First-principles data

At the DFT (PBEsol) level, trigonal KCaSbI6 (P312) (remark: doubtful) shows a hole mass (harmonic mean over directions) of 4.905 m_e. According to rVV10, a 2D sheet of rhombohedral Ta2Cr2O11 (R-3m) (2L) (remark: doubtful) has a hole mass (harmonic mean over directions) of 1.546 m_e. According to PBEsol+D3(BJ), MgLa2SiO6 (I4/m) has a hole mass (harmonic mean over directions) of 1.449 m_e. At the DFT (PBEsol) level, MgBeC (F-43m) shows a hole mass (harmonic mean over directions) of 0.412 m_e and an energy of mixing from Mg2C and Be2C in the Fm-3m structure of 246.3 meV/atom. According to TASK, trigonal Sn3PtS8 (P-3m1) has a hole mass (harmonic mean over directions) of 0.743 m_e. According to rVV10, a 2D sheet of trigonal SnZnSSe (P3m1) (layer number N = 1) has a hole mass (harmonic mean over directions) of 2.011 m_e. At the HSE06+D3(BJ) level, monoclinic At2BrCl5 (Cm) (remark: doubtful: it relaxed to a cell whose proportions differ from the given one's by over 8%) shows a hole mass (harmonic mean over directions) of 1.138 m_e, a shear modulus (Hill average) of 4.05 GPa, a Young's modulus (Hill average) of 10.94 GPa, a highest zone-centre vibration of the computed cell of 330.9 cm⁻¹, an energy of mixing from AtCl3 and AtBr3 in the Cmc21 structure of 6.973 meV/atom and a Poisson's ratio (Hill average) of 0.352. According to DFT (LDA), a 2D sheet of monoclinic CaTlBr3 (P21/m) (2L) has a hole mass (harmonic mean over directions) of 2.125 m_e. At the DFT (PBEsol) level, orthorhombic InGaAl6P4As4 (Imm2) shows a hole mass (harmonic mean over directions) of 0.240 m_e and an energy of mixing from InAl3P2As2 and GaAl3P2As2 in the Amm2 structure of 1.994 meV/atom. At the r²SCAN+D3(BJ) level, a 2D sheet of hexagonal SnSSe (P63mc) (4L) shows a hole mass (harmonic mean over directions) of 0.421 m_e. At the DFT (PBEsol) level, triclinic In4Hf2SnO12 (P1) (remark: doubtful) shows a hole mass (harmonic mean over directions) of 2.595 m_e. At the r²SCAN+D3(BJ) level, monoclinic Mg2SeIBr (C2/m) (remark: doubtful) shows a hole mass (harmonic mean over directions) of 0.633 m_e.